| Formula | Case | Method | Result |
|---|---|---|---|
| water-solvated [Sb(C2H3O2)(OH)2(H2O)] complex | seesaw, singlet, ligand bound by 1 carboxyl O; ligand, in any protonation state: acetate | ωB97M-V/SMD//B3LYP-D4 with no outer waters | intrinsic atomic orbital charge on Sb 1.62 e; intrinsic atomic orbital charge on the acetate ligand -0.64 e; mean intrinsic atomic orbital charge per hydroxide ligand -0.54 e; intrinsic atomic orbital charge on the water ligand 0.09 e; intrinsic atomic orbital charge on the most positive H 0.425 e |
| aqueous [SbF(OH)5]⁻ ion | oct., spin mult. 1 | ωB97M-V/SMD//B3LYP-D4 with no outer waters | intrinsic atomic orbital charge on Sb 2.43 e; intrinsic atomic orbital charge on the F ligand -0.68 e; mean intrinsic atomic orbital charge per hydroxide ligand -0.55 e; intrinsic atomic orbital charge on the most positive H 0.397 e |
| aqueous [Sb(C4H4O6)(OH)(H2O)] | seesaw, singlet, ligand bound by 1 alcohol O and 1 carboxyl O, protonated at alcohol O and carboxyl O; ligand, in any protonation state: L-tartrate | ωB97M-V/SMD//B3LYP-D4 with no outer waters | intrinsic atomic orbital charge on Sb 1.67 e; intrinsic atomic orbital charge on the L-tartrate ligand -1.32 e; intrinsic atomic orbital charge on the water ligand 0.12 e; intrinsic atomic orbital charge on the hydroxide ligand -0.47 e; intrinsic atomic orbital charge on the most positive H 0.429 e |